Simulation summary

Task: estimate the TASK result for an As vacancy near the pseudomorphic Al0.25Ga0.75As/GaAs(001) interface (0.7 Å inside the GaAs layer from interface no. 1, 4-fold Ga coordination) (remark: one site in one model; shallow levels aren't counted; the defect moves or rebonds away from this site).
Answer: stable charge with the Fermi level at the VBM of GaAs 1 e and stable charge with the Fermi level at the CBM of GaAs -3 e

Task: estimate the HISS result for an interface-adjacent H interstitial at the coherent In0.5Ga0.5P/GaAs(001) heterointerface (0.4 Å deep on the GaAs side of interface 1, q = +1 bonds to 1 P, q = -1 bonds to 1 Ga) (remark: one site in one model; shallow levels aren't counted; its depth differs with its charge).
Answer: stable charge with the Fermi level at the VBM of GaAs 1 e and stable charge with the Fermi level at the CBM of GaAs -1 e